Calculated properties

compound	space group	case	method	energy of formation [eV]
Ni2AlO4	Fd-3m	neutral O vacancy, O-rich	r2SCAN	2.99
tetragonal MgZnTe2 (magnesium zinc telluride)	I-42d, no. 122	neutral Va_{Zn} center, Zn-rich	r2SCAN	3.18
Sc3Co4Al8	Fm-3m	neutral Co vacancy, Co-rich	r2SCAN	-0.25
Hf5BN4	I4/m	neutral N vacancy, N-rich	r2SCAN	3.73
Ag2PbBeS4	I-4	neutral Ag vacancy, Ag-rich	r2SCAN+rVV10	1.08
monoclinic LiCa3AlAs2S2	P2_1/c, no. 14	neutral Va_{S} center, S-rich	r2SCAN+rVV10	5.42
monoclinic TlScW2O8 (thallium scandium tungsten oxide)	P2/c, no. 13	neutral Va_{Tl} center, Tl-rich	r2SCAN	3.04
NbO(AsO4)	P4/n	neutral O vacancy, O-rich	r2SCAN0	2.69